Computed values

When a neutral vacant Se site (VSe) in TaSnS3Se in P3m1, No. 156 (cell size N_atoms = 24) is calculated with rVV10, the DOS near EF (about ±0.4 eV) is 0.302 states/eV per atom.
We ran r2SCAN meta-GGA on RbNdS2 in R-3m, No. 166 and found that its magnetic moment is 0.75 Bohr magnetons per atom.
When Ru-site Ir (IrRu) in Sc4RuPd3 in P4/mmm, No. 123 (1 of 4 replaced) is calculated with optB88-vdW, the DOS near EF (about ±0.4 eV) is 0.583 states/eV per atom.
When Zn-site Hg (HgZn) (site 3 of 3) in Ba4PdZn3 in Pmm2, No. 25 (1 of 12 replaced) is calculated with HSE06 hybrid DFT, the DOS near EF (about ±0.4 eV) is 0.708 states/eV per atom.
When neutral Zn on the Sc site (ZnSc) (8-fold site) in Sc4PtZn2Ga in R-3m, No. 166 (relative to the pure elements, supercell of 32 atoms) is calculated with HSE06 hybrid DFT (remark: doubtful: it includes the strain energy of another functional's geometry), the defect formation energy is 1.12 eV.
When neutral Rh on the Cu site (RhCu) (site 1 of 2) in TaRhCu2 in I-4m2, No. 119 (relative to the pure elements, supercell of 36 atoms) is calculated with r2SCAN meta-GGA, the defect formation energy is -1.12 eV.
We ran DFT (PBEsol) on CsRb2Au3Sb2 in R-3m, No. 166 and found that its θD from the mean sound velocity is 118.3 K.
We ran DFT-LDA on BaH2O7Br2 in C2/c, No. 15 (remark: doubtful: it includes the strain energy of another functional's geometry) and found that its ΔEf is -1.12 eV atom⁻¹. In the lab, it shows a formation enthalpy of -252.1 kcal/mol (298 K).
When V substituting for Ta in Ta2N in P-31m (1 in 18) is calculated with PBEsol+DMFT, the max. long-lived d moment (PM state) is 0.277 μ_B and the maximum short-time (τ = 0) d-shell moment is 1.833 μ_B.
When the (100) surface of CoPtCu in I4mm, No. 107 (thickness t = 10.6 Å) is calculated with HSE06 hybrid DFT, the magnetic moment is 0.85 Bohr magnetons per atom.
When the (110) surface of La8AgCu2 in C2/m, No. 12 (thickness t = 14.8 Å) is calculated with r²SCAN+SOC (remark: doubtful: it includes the strain energy of another functional's geometry), the E_surf is 0.90 J/m^2.
When P substituting for Sn in IrSnSe in P21/c (1 in 12) is calculated with r2SCAN meta-GGA, the substitutional energy is 0.69 eV.